Computed values

Formula, Space group, System, Functional, Result
RuV5W4, -, "(101)-cut slab, approx. thickness: 9 Å, orientation: {510} (parent cubic basis), substitution: Ta for outermost V", r²SCAN, calculated band gap 0.00 eV
Ti6N2O, P-31m, "(10-10) surface, 17.8 Å film", r2SCAN+D3(BJ)-ATM, work function 3.13 eV
BrI2KSr, Cmcm, "neutral Sr-on-I antisite (Sr(I)), periodic cell with 30 atoms", GW (G0W0 from r2SCAN), calculated largest gap near EF 3.102 eV; calculated electronic gap between occupied and empty levels 1.419 eV
V5GaAl2, I4/mmm, "(100) surface, 3.7 Å film", r²SCAN, work function 4.43 eV
D019 Co3Ti, -, "(0001)-oriented surface, film 8.2 angstroms in thickness", PBEsol+DMFT, maximum PM-phase persistent d-shell moment 0.587 μB; largest instantaneous d-electron local moment 1.627 μB; quasiparticle mass renormalisation 1.803
CaTi3Bi4, Fmmm, "V substituting for Ti (site 2 of 2), 1 in 12", PET-OMat-S (machine-learned potential), substitution energy E_sub 0.96 eV
Cu2Ga2MgSc, P-3m1, "neutral Mg-on-Cu antisite (Mg(Cu)), periodic cell with 36 atoms", PBEsol, DOS within ~0.4 eV of EF 0.403 states/eV per atom
AgAuCr2Pd4, I4/mmm, -, HSE06, calculated band gap 0.00 eV